First-principles data

When tin-doped InAlP₂ (P-4m2) with [Sn_In] = 1.4×10²¹ cm⁻³ (12.5% of that sublattice) (neutral dopants arranged periodically in an ordered alloy, fixed undoped r2SCAN cell, without spin-orbit interaction) is calculated with r2SCAN (remark: the same calculation in HSE06 missed its lab check), the computed change in Eg on adding as many electrons to the undoped host in jellium is -0.021 eV. We ran ωB97M-V//ωB97X-D3(BJ) on gaseous AlMe2(iPr-amd) (name: (N,N'-diisopropylacetamidinato)dimethylaluminium) and found that its contribution of nitrogen 2p atomic orbitals to the molecular orbital that loses an electron on vertical ionization is 86 %, its contribution of carbon 2p atomic orbitals to the molecular orbital that loses an electron on vertical ionization is 8 % and its rms radius of the hole orbital for vertical ionization is 1.9 Å. We ran LDA on a 2D SnSiSeTe sheet with the SnS prototype structure, Si and Se on the upper face and Sn and Te on the lower face (high-symmetry nonpolar form, relaxed lattice) (remark: not checked against measurements; the gap closes away from the polar form, so it's sensitive to the k-mesh) and found that its total-energy difference E − E(polar) is 191.73 meV per 4-atom cell. When a pair made of a substitutional Ga impurity at the Si site and a Si antisite on the C site in 4H-silicon carbide (4H polytype, charge 0, spin 1/2, on the hexagonal site of Si and the quasi-cubic site of C, about Cs symmetry, nucleus: Ga with 3 C at 1.95 to 1.96 Å and 1 Si at 2.29 Å, part of the defect, 2.29 Å from the atom with the most spin) is calculated with HSE06 (remark: the isotropic part lacks core polarization), the isotropic hf interaction constant a of ⁶⁹Ga is -58.8 MHz and the axial hyperfine coupling constant b of ⁶⁹Ga (with A∥ = a + 2b) is 74.4 MHz. When a Pb monomer on Pt(111) is calculated with transition-state theory on r2SCAN+rVV10 (remark: this method missed its lab check on barriers; the program warned about an electronic state), the jump rate per path along the easiest diffusion direction at 25 °C is 4.8e+09 s⁻¹, the jump rate per path along the easiest diffusion direction at 100 °C is 1.4e+10 s⁻¹ and the jump rate per path along the easiest diffusion direction at 250 °C is 5e+10 s⁻¹. We ran r2SCAN on an O atom (bonded to 2 Ga and 1 Zn; 2.82 Å from the defect) at interstitial H (charge -1; as a hydroxyl; nearest metals Zn at 2.3 Å, Zn at 2.5 Å, Ga at 2.6 Å, Ga at 2.6 Å and Zn at 2.7 Å) in amorphous phase of In-Ga-Zn-O with 1:3:6 cation stoichiometry (remark: not checked against measurements; a learned potential made the glass; it may ionize in a larger cell; metals trap two of the electrons, and in HSE06 such forms are almost never as stable as charge +1; without the cell's charged background, about 0.2 eV higher per unit of positive charge; with the core hole its sign may differ) and found that its initial-state contribution to the O 1s binding energy shift from the average over O atoms in the defect-free film is -0.01 eV and its initial-state oxygen 1s core-electron binding energy minus that of the same atom without the defect is -0.24 eV. We ran HSE06 on C on O's site with added H near the interface of amorphous Al2O3 on β-Ga2O3(-201) (0.8 Å inside β-phase Ga₂O₃ from interface #1) (remark: one site in one model) and found that its net spin magnetic moment in charge state 0 is 1 μB and its largest Hirshfeld-projected spin on any one atom, an C atom, charge state 0 is 0.56 μB. When a substitutional vanadium impurity at the Al site in wurtzite aluminum nitride (lowest-energy configuration for each charge state) is calculated with HSE06 (remark: not checked against measurements), the defect relaxation volume in charge state +2 at EF = E_VBM is 1.1 Å³, the ΔV_rel (q = +2, EF = EC) is 15.1 Å³, the biaxial strain coefficient of the formation energy ((001) plane, tensile strain positive) in charge state +2, Fermi energy at the valence-band maximum is 156 meV/% and the dE_f/dε (uniaxial stress ∥ [100], tensile ε > 0, q = +2, EF = E_VBM) is 55 meV/%. We ran rev-vdW-DF2 on *SiH₃CH₃ decomposition to *CH₃ + *SiH₃ over the Si-terminated (111) facet of CoSi₂ already covered by 9.9 Cl adatoms per nm² (in-plane cell area 1.12 nm²) (remark: this method missed its lab check on clean surfaces' barriers; the surface itself rearranges; the layer has a lower arrangement that the search missed; may include a further rebuilding of the surface; no saddle, and the path may rise further) and found that its E_max(proposed path) − E(adsorbed reactant) is 3.51 eV. We ran r2SCAN on HSE06 geometries on C on Al's site next to Mg on Al's site in alpha-Al2O3 (space group R-3c) (charge -1, spin 1/2, about C1 symmetry, nucleus: Al with 6 O at 1.82 to 2.12 Å, 3.18 Å from the atom with the most spin) (remark: the isotropic part lacks core polarization) and found that its ²⁷Al isotropic hyperfine coupling constant is 23.0 MHz and its ²⁷Al dipolar hyperfine coupling b (A∥ = a_iso + 2b) is 1.95 MHz. We ran r2SCAN on B on Si's site with added H near the interface of pseudomorphic Si0.75Ge0.25 on Si(001) (d_int = 7.6 Å (in Si₀.₇₅Ge₀.₂₅, from interface #1)) (remark: one site in one model; not checked against measurements) and found that its reaction energy ΔE of passivation by atom exchange with H₂ molecules, for a Fermi level in the middle of the Si₀.₇₅Ge₀.₂₅ band gap (ΔE < 0 if exothermic) is 0.73 eV. When the band of the Si-H stretch of SiH2 bonded to two Si (the lower in wavenumber of 2 such; one mode per cell) at the reacting site before the step H* + H* → H2(g) (with both atoms from the first of two neighbouring top atoms that aren't dimerised (SiH-H and GeH-H); each site atom also has an outer H) on Si(001)(2×1)-H (in-plane cell area of 2.4 nm²) is calculated with r2SCAN+rVV10 (remark: not checked against measurements), the infrared intensity I⊥ (per cell, field perpendicular to the surface plane) is 4.3 km/mol. We ran r2SCAN+rVV10 on the reaction Si-CH3 + CH3OH → Si-OCH3 + CH4 of one molecule with one Si-CH3 bond in organosilicate glass (SiCOH) with CH3/Si = 1 (Si₂₂C₂₂O₃₃H₆₆ model) (bare network before the molecule enters, at one typical 1.84 Å bond between the target Si center with 3 O and 1 C ligands and a leaving C connected to 3 H and 1 Si at 110, 111 and 113 degrees to that bond) (remark: the glass is a bond-switching model) and found that its attacked-Si Bader charge is 3.15 e and its q_Bader(leaving C) is -0.77 e. When a Ga atom (with a share of the trapped electrons; neighbours O at 1.87, 1.90 and 1.94 Å; nearest metal Ga at 2.66 Å; 1.6 Å from the defect) at an O vacancy (charge 0; the missing O was bonded to 2 Ga and 1 Zn; nearest metals Ga at 1.5 Å, Ga at 1.6 Å, Zn at 1.9 Å, Ga at 3.5 Å and Zn at 3.5 Å) in amorphous phase of In-Ga-Zn-O with 1:3:2 cation stoichiometry is calculated with LAK ΔSCF on r2SCAN geometries (remark: not checked against measurements; a learned potential made the glass), the EB(Ga 2p) − ⟨EB(Ga 2p, defect-free film)⟩ is 0.23 eV. When subsurface interstitial O under the Si-terminated IrSi(011) surface (axes b < a < c, the most weakly bound atom of an adsorbed layer of 10.2 O atoms/nm² (8 per cell), with the others left on the surface, most stable site up to 2.15 Å deep) is calculated with rev-vdW-DF2 (remark: the layer reconstructs the surface, and other reconstructions may be lower; a whole plane shifted sideways, so it may depend on the slab's size), the height of O relative to the top atomic plane of the clean surface is -0.09 Å, the distance from the oxygen atom to its nearest silicon neighbor is 1.69 Å, the d(O–O) to the nearest other atom of the adlayer is 2.35 Å and the atoms-in-molecules (AIM) charge of oxygen is -1.50 e. We ran r2SCAN on an O atom (bonded to 3 In and 1 Zn; 3.87 Å from the defect) at an O vacancy (charge +2; the missing O was bonded to 3 In and 1 Zn; nearest metals Zn at 2.1 Å, In at 2.5 Å, In at 2.6 Å, In at 2.8 Å and Zn at 3.1 Å) in amorphous phase of In-Ga-Zn-O with 5:1:3 cation stoichiometry (remark: such values missed their lab check; a learned potential made the glass; includes a lasting rearrangement of the glass) and found that its ¹⁷O quadrupolar coupling constant C_Q is 1.14 MHz and its electric field gradient asymmetry parameter is 0.86. When Hf₀.₅Zr₀.₅O₂ with the monoclinic P21/c structure and 6.25% cationic substitution by Sn (on a (111) polar-phase template at -2% epitaxial strain, in its own energetically favored orientation, one Hf₁₅Zr₁₅Sn₂O₆₄ quasirandom configuration) is calculated with LDA (remark: not checked against measurements; the monoclinic phase is strongly distorted), the energy relative to the polar orthorhombic Pca2_1 film is 10.6 meV per formula unit. When the N primary knock-on atom (PKA) in boron nitride (BN) (space group F4̄3m, cubic) (4-fold coordinated by B, 184 atoms in the cell, 0 K, knock-on direction ≈3° from [1̄1̄1̄] and 3° from an outward bond vector, B atom 1.6 Å ahead and 0.1 Å off that line, one run with recoil energy 97.2 eV) is calculated with r2SCAN molecular dynamics, the excess potential energy over the defect-free crystal at t = 2.48 fs is 41.16 eV, the excess potential energy over the defect-free crystal at t = 3.53 fs is 41.01 eV, the excess potential energy over the defect-free crystal at t = 5.2 fs is 20.87 eV, the excess potential energy over the defect-free crystal at t = 7.71 fs is 28.46 eV, the excess potential energy over the defect-free crystal at t = 11.39 fs is 29.13 eV and the excess potential energy over the defect-free crystal at t = 17.09 fs is 38.94 eV. When N on O's site in amorphous Ga-Zn oxide (Ga:Zn = 1:2) (at an O site originally bonded to Ga at 1.85 Å, Zn at 2.01 Å, Zn at 2.01 Å, Zn at 2.10 Å, Fermi level at the conduction band minimum, against ½N2 and ½O2) is calculated with r2SCAN (remark: a learned potential made the glass; not checked against measurements, and a related check on crystals missed; a single hole may be bound too weakly; one site in one model; may include the glass's own relaxation), the energy of formation for charge state 0 is 4.64 eV. We ran r2SCAN ΔSCF on r2SCAN+rVV10 geometries on an F atom (in C2F3O2; bonded to C; one of 3 alike) of reacted CF3COOH (split into C2F3O2 (on Zr) and H (on O)) on pristine (1̄11) facet of m-ZrO₂ (areal coverage of 0.75 per square nanometer) (remark: its lab check passed, but had no case like this; other products may be lower) and found that its BE(F 1s) relative to E_vac of the surface prior to adsorption (single-line experimental calibration) is 693.02 eV. When Sc–N bond cleavage in ScF₂(H₂O)-NHSc(OH)₂(H₂O) (a cluster model of ScN) by HF together with H₃O⁺ in aqueous solution (microsolvated by 3 additional H2O, c(preassociated etchant) = 1 mol/L, entering ligand first adds to the metal center) is calculated with LC-ωPBE-D3(BJ)/SMD//B3LYP-D4 (remark: this method missed its lab check; the change with temperature is unreliable; the metal has fewer neighbors than in many solids, so may react far more easily than its film; the metal may hold too few waters; ωB97M-V's barriers on metals are below measured ones; forms with a further bridge, which can be much lower, were left out), the log10 of the per-bond transition state theory rate in s⁻¹ at 80 °C with 1 M preformed etchant complex is 4.7. We ran LDA on Hf₀.₅Zr₀.₅O₂:(Sr,W) in the polar Pca2₁ phase, on 3.12% and 3.12% of cation sites respectively (zero stress, single Hf₁₅Zr₁₅SrWO₆₄ SQS, single domain, axis 1 ∥ long axis, axis 3 ∥ P (fluorite reference)) (remark: not checked against measurements) and found that its piezoelectric charge coefficient (d33) is -3.3 pm/V, its piezoelectric charge coefficient (d31) is -2.2 pm/V, its piezoelectric charge coefficient (d32) is -2.0 pm/V, its piezoelectric charge coefficient (d15) is -2.1 pm/V, its piezoelectric charge coefficient (d24) is 8.7 pm/V and its effective d33,f of a film clamped by its substrate, along c is -4.72 pm/V. When Be on Ga's site at the Sb core of the 30° Shockley partial in GaSb (space group F-43m) (Burgers vector 1/6⟨112⟩, line along ⟨110⟩, glide plane (111), core structure: glide set, with its core atoms paired along the line, one defect per 17.3 Å of line) is calculated with dielectric-dependent r2SCAN hybrid on r2SCAN geometries (remark: the same calculation in r2SCAN missed its lab check in Si; includes the potential of a charged line, which depends on the cell; an electronic state is unsure), the binding energy to the dislocation in charge state -1 (positive = attractive) is 0.19 eV. When the reaction RuCp2* → Ru(cyclo[CCHCHCHCH])(Cp)* + H* on Al-terminated RuAl(100) precovered with 6.2 CH3 per nm² (in-plane cell area 1.61 nm²) is calculated with RPBE//rev-vdW-DF2, the transition-state level on the energy profile, with the gas-phase reactant as zero is 2.77 eV and the ΔEa,app (covered − clean), with gas-phase reference states is 1.31 eV. We ran ωB97M-V//r2SCAN+rVV10 on the reaction Ca(OCH3)* + F* + CH3OH(g) → Ca(OCH3)2* + HF(g) at a top Ca atom (originally bonded to 7 F) on (111) facet of CaF₂ (surface area of 1.52 nm² per cell) (remark: not checked against measurements) and found that its ΔE of ligand uptake is 0.78 eV. When Mo migration by the interstitial mechanism in HfB2 (space group P6/mmm) is calculated with optB86b-vdW on r2SCAN geometries (remark: not checked against measurements; may not be converged with the cell's size; a lower path may be missing), the highest saddle-point energy along the Mo diffusion path relative to bulk Mo is 14.78 eV. We ran rev-vdW-DF2 on r2SCAN+rVV10 geometries on the reaction Ge-Ge + CH3OH → Ge-OCH3 + H-Ge of one molecule with one Ge-Ge bond in a-GeSe (at one 2.55 Å bond selected for low transition-state energy, attacked Ge coordinated by 1 Se and 3 Ge, leaving Ge by 3 Se and 1 Ge, its other bonds at 110°, 110° and 127° to the breaking bond) (remark: barely checked against measurements; a learned potential made the glass; other bonds change too; probably about 0.2 eV too low, to judge by coupled cluster on molecules; the highest of 2 saddles; a higher saddle may lie on the way) and found that its ETS (vs. free gas + empty glass) is 1.27 eV and its activation barrier ΔE‡ referenced to the molecule's most stable precursor state at the bond is 0.67 eV. We ran PBE0-D3(BJ)/SMD//B3LYP-D4 on Si-Si bond oxidation by H₂O₂ with F⁻ ions in aqueous solution, SiF₃-SiH₃ cluster model of silicon (3 extra explicit H2O, preassociated etchant at 1 mol/L, multistep oxidation) (remark: this method missed its lab check; in ωB97M-V/SMD it lies below a neighboring minimum, so is no barrier from that side) and found that its Gibbs free energy change from the free reactants to the second transition state (formation of the Si–O bond and 2 hydrogen transfers) at 25 °C is 18.0 kJ/mol. We ran ωB97X-D3(BJ) on an intermediate of the gas-phase ligand exchange Ru(CH3)Cp(CO)2 + GeH4 → RuHCp(CO)2 + GeH3CH3 (singlet, whose only reacting bonds are the old Ru-C and the new Ru-H) and found that its entropy difference ΔS vs. free reactants (298 K, 1 bar) is -141.7 J/(mol K), its length of the extra ruthenium-germanium bond connecting the two reaction partners is 2.48 Å, its Mayer bond order (MBO) of the additional Ru–Ge bond linking the reactants is 0.65 and its Hirshfeld fragment charge (first reactant) is 0.01 e. When an In atom (bonded to 6 O at 2.05 to 2.46 Å) in amorphous phase of In-Ga-Zn-O with 3:1:1 cation stoichiometry (pristine structure from quench run 5) is calculated with LAK on r2SCAN geometries (remark: such values missed their lab check, which had only other elements; a learned potential made the glass), the ¹¹⁵In NMR quadrupolar coupling parameter C_Q is -341 MHz. We ran rev-vdW-DF2 on the reaction 48/5 Ti5Si3(s) + Ti(N(CH3)2)2Cl2(g) → 36/5 Ti5Si4(s) + TiCl2(s) + 6 TiH2(s) + 4 TiC(s) + 2 TiN(s) (remark: this method missed its lab check, putting depositions too far uphill) and found that its reaction energy (electronic) is -14.68 eV, its reaction Gibbs energy at 200 °C with all gaseous species at partial pressures of 1 bar is -13.36 eV, its reaction Gibbs energy at 300 °C with all gaseous species at partial pressures of 1 bar is -12.89 eV and its reaction Gibbs energy at 400 °C with all gaseous species at partial pressures of 1 bar is -12.42 eV. When the aqueous cleavage of the Ge-O bond of Ge(OH)3-OGe(OH)3 (a cluster model of GeO2) by water (no further explicit waters, etchant at 1 mol/L, an alternative to the lowest path found, associative path) is calculated with PBE0-D3(BJ)/SMD//B3LYP-D4 (remark: this method missed its lab check), the largest free energy barrier at 25 °C measured from the reactants or any preceding minimum is 104.5 kJ/mol.